Computed values

At the DFT (PBEsol) level, randomly placed interstitial C atoms in WSi2 (I4/mmm) (3.2 per 100 lattice sites) (remark: the interstitials may not be on their most stable site) shows a d_min(C–C) of 2.71 Å, a shortest C–W distance of 2.02 Å, a shortest C–Si distance of 1.82 Å, a d_min(W–W) of 3.07 Å, a shortest W–Si distance of 2.44 Å and a d_min(Si–Si) of 2.46 Å.
According to r2SCAN+rVV10, a polar tetragonal (P4mm) BaTiO3(001) slab between the (001) faces of two short-circuited vanadium electrodes (17 cation planes thick, ending in BaO, bcc V strained to fit the film, abrupt single-domain model, polarity named as it started) (remark: not checked against measurements; the electrode is strained by up to 5.9%; the film lost most of its polarization as it relaxed) has an out-of-plane strain εzz in the middle of the film (vs. bulk at the same in-plane lattice constants) of -0.9 %.